{"compound": "Na4Sb4Se7S", "space_group": "R3m", "method": "PET-OMat-S (machine-learned potential)", "heat of formation [eV atom⁻¹]": -0.6}
{"compound": "Li5TlIn", "space_group": "R3m", "system": "(11-20) surface, 9.1 Å film", "method": "WC", "electron work function [eV]": 3.4}